Calculations on K$_3$Ce$_3$PuO$_8$ (R-3m) with HSE06 hybrid DFT yield a sizes of the largest moments within atomic spheres (Pu) of 3.64 μB and a sizes of the largest moments within atomic spheres (Ce) of 0.94 μB.

Calculations on Cu2NiF6 (C2/m) with HSE06 hybrid DFT yield a sizes of the largest moments within atomic spheres (Ni) of 1.76 μB and a sizes of the largest moments within atomic spheres (Cu) of 0.82 μB.

Calculations on Sr$_2$FeGaO$_5$ (Cmc2$_1$) with HSE06 hybrid DFT yield a sizes of the largest moments within atomic spheres (Fe) of 3.84 μB and a sizes of the largest moments within atomic spheres (O) of 0.23 μB.

With HSE06 hybrid DFT, we obtain for Ca$_4$Mg$_3$FeSi$_8$O$_{24}$ (P1) a sizes of the largest moments within atomic spheres (Fe) of 3.45 μB.